Calculated properties

Al (space group Fm-3m), dissolved Ga | RPBE on r2SCAN geometries (remark: the same calculation in r2SCAN missed its lab check on differences between solutes) | equilibrium vacancy-mechanism diffusion activation energy Q, measured from its lowest-energy site: 1.08 eV
Ti (space group P63/mmc), Be impurity | PBEsol on r2SCAN geometries (remark: the same calculation in r2SCAN missed its lab check on differences between solutes) | equilibrium vacancy-mechanism diffusion activation energy Q, measured from its lowest-energy site: 3.19 eV